DFT results

crystal	space group	case	method	result
NaTaOCl4	C2	-	r²SCAN+rVV10	formation energy -2.09 eV atom⁻¹
ScZr3C2	P2/m	-	r2SCAN meta-GGA	calculated energy gap 0.00 eV
zinc-blende aluminum phosphide	F-43m, no. 216	(110)-oriented surface	RPBE	RPBE-calculated hydrogen adsorption energy ΔE_H* 0.70 eV
RbCu9Sn4	R-3m	-	r²SCAN+rVV10	formation energy 0.01 eV atom⁻¹
monoclinic SrPr2Lu2O7	P2_1, no. 4	-	r2SCAN meta-GGA	average volume per atom 15.4 Å^3/atom
monoclinic CsHfAsSe	P2_1/m, no. 11	-	r2SCAN meta-GGA	modulus of rigidity (G) 29 GPa; elastic modulus 72 GPa
HgBeS2	I-42d	-	r²SCAN+rVV10	magnetic moment per atom 0.00 Bohr magnetons per atom
rhombohedral LuYO3	R-3, no. 148	-	HSE06 hybrid DFT	calculated E_g^dir 6.02 eV